| formula | space group | case | method | remark | result |
|---|---|---|---|---|---|
| 3C-SiC | F-43m | Zn on C's site, charge +1, 3 unpaired electrons | PBEsol (partly with r²SCAN force constants) + T-matrix | not checked against measurements; the defect's scattering is probably a little low; a weak resonance can come from the cell's size; leaves out scattering by the defect's spin or reorientation; from a small supercell, whose images affect the defect strongly | resonance frequency for phonon scattering 3.7 THz |
| monoclinic HfO2(-111) hydroxylated to 2.3 bridged and 2.3 terminal OH groups/nm² | - | surface O atom (bonded to 3 Hf, and to Mo of the adsorbate; 1.1 Å below the adsorbate-free surface's top heavy atom) beside intact adsorbed MoF6, coverage 0.76 × 10¹⁴ cm⁻² | HSE06 ΔSCF on r²SCAN+rVV10 geometries | its lab check passed, but had no case like this; partly dissociated, with a bond stretched by over 18% | O 1s binding energy (referenced to the vacuum level of the adsorbate-free surface, calibrated to one measured line) 536.15 eV; O 1s core-level shift with respect to the substrate line 0.95 eV |
| gaseous MoCl(OMe) | - | name: chloro(methoxo)molybdenum | B2GP-PLYP-D3(BJ)//ωB97X-D3(BJ) | - | electronic energy of the S = 1 state relative to the S = 2 state 0.52 eV |
| gaseous IrBr4 | - | name: iridium tetrabromide | ωB97M-V//ωB97X-D3(BJ) | a ground state's spin is unsure; spin-contaminated | E(cation//cation) − E(cation//neutral) -0.41 eV; anion relaxation energy (E_relaxed − E_neutral geometry) -0.98 eV |
| LaOs4B4 | P42/n | r2SCAN structure | r²SCAN + Boltzmann transport with a constant mean free path | not checked against measurements | transverse orbital magnetoresistance ratio averaged over three axes for field times mean free path of 100 T nm 2.7 %; transverse orbital magnetoresistance ratio averaged over three axes for field times mean free path of 1000 T nm 59 %; relative resistivity change from orbital motion in a longitudinal magnetic field, averaged over three axes at Bℓ = 100 T nm 1.2 %; relative resistivity change from orbital motion in a longitudinal magnetic field, averaged over three axes at Bℓ = 1000 T nm 23 % |
| the gas-phase dissociation SiBr(OMe)3⁻ → SiBr(OMe)2 + OCH3⁻ | - | - | ωB97M-V//ωB97X-D3(BJ) | not checked against measurements; the ion is at best metastable | energy of dissociation at 0 K 3.24 eV |
| gaseous AsHF2 | - | name: difluoroarsine | ωB97M-V//ωB97X-D3(BJ) | - | E(cation//cation) − E(cation//neutral) -0.36 eV |
| H/Ge(100)-(2×1) at one H per dimer atom | - | GeCl4 adsorbed, 1.28 nm² surface unit cell, gas-phase pressure of 10 Pa | transition-state theory on HSE06-D3(BJ)//r²SCAN+rVV10 | not checked against measurements | log10(equilibrium coverage) of the molecularly adsorbed species at 250 °C, as a fraction of sites and with reactions neglected -7.5 |
| cleavage of the In–O bond by aqueous HF2⁻ in the In(OH)F(H2O)-OIn(OH)2(H2O) cluster model of In2O3 | - | 3 added explicit waters, c(etchant) = 1 mol/L, via initial addition of the new group to the metal | LC-ωPBE-D3(BJ)/SMD//B3LYP-D4 | this method missed its lab check; rough, as its top isn't a saddle; the metal has fewer neighbors than in many solids, so may react far more easily than its film; the metal may hold too few waters; ωB97M-V's barriers on metals are below measured ones; forms with a further bridge, which can be much lower, were left out | activation free energy at 25 °C (largest rise from the reactants or any earlier minimum) 41.9 kJ mol⁻¹; lg(k/s⁻¹) per bond from Eyring theory at 25 °C and c(etchant) = 1 mol/L 5.5 |
| reaction chain-C6* → 2 CCC* on Si-terminated tetragonal MoSi2(112) | - | chain-C6: a chain of bare carbon atoms | rev-vdW-DF2 | this method missed its lab check | forward barrier E_a,fwd, referenced to the adsorbed reactant 2.65 eV |
| gas-phase reaction HfI4 + Si(OCH3)(OSiH3)3 → Hf(OSi(OSiH3)3)I3 + CH3I | - | second reactant: a molecular model of a methoxy group; surface modeled: silica | transition-state theory with Eckart tunneling on PW6B95-D3(BJ)//ωB97X-D3(BJ) | not checked against measurements; another of the model's groups binds in the highest saddle, which may lie too low | log10 k at 100 °C (high-pressure limit, k in cm³ molecule⁻¹ s⁻¹) -31.0; log10 k at 200 °C (high-pressure limit, k in cm³ molecule⁻¹ s⁻¹) -28.0; log10 k at 300 °C (high-pressure limit, k in cm³ molecule⁻¹ s⁻¹) -26.0; log10 k at 400 °C (high-pressure limit, k in cm³ molecule⁻¹ s⁻¹) -24.5 |
| polar Pca2₁ phase of ZrO2 with 3.12 cat.% Be and compensating vacancies on 1.56% of O sites | - | biaxially strained (+2%) (111) film, one Zr31BeO63 special quasi-random supercell, monodomain state, direction 1 the long axis and direction 3 the polar axis, with P measured from fluorite | r²SCAN+rVV10 | not checked against measurements | second-order elastic constant C44 73 GPa; second-order elastic constant C55 47 GPa; second-order elastic constant C66 84 GPa |